Calculated properties

[HISS] β-Si3N4 in P63/m, C on Si's site next to a vacancy of N, on the N site with 3 Si neighbours at a mean 1.73 Å, net spin 1 μB at charge +2 and 0 μB at charge +1 (remark: one charge is never the lowest (negative U)): ΔQ (+2/+1) = 2.89 amu^½ Å, largest shift in atomic position between the relaxed +2 and +1 charge states = 0.36 Å
[DD-r²SCAN] monoclinic zirconium oxide, substitutional Pt on the Zr site (Pt(Zr)), N↑ − N↓ equivalent to 2 μB at q = +2 and 1 μB at q = +1 (remark: the same atoms are lower as another defect): ΔQ (+2/+1) = 1.71 amu^½ Å, largest shift in atomic position between the relaxed +2 and +1 charge states = 0.13 Å
[HSE06] alpha-quartz SiO2 in P3221, Zr on Si's site next to a vacancy of Si, net spin 0 μB at charge 0 and 1 μB at charge -1: ΔQ (0/-1) = 9.52 amu^½ Å, largest shift in atomic position between the relaxed 0 and -1 charge states = 1.33 Å
[r2SCAN] ZB gallium(III) arsenide, As self-interstitial (As(i)), net spin moment: 1 μB for charge 0, 0 μB for charge -1, metastable defect configuration for charge 0: ΔQ (0/-1) = 7.65 amu^½ Å, largest shift in atomic position between the relaxed 0 and -1 charge states = 0.35 Å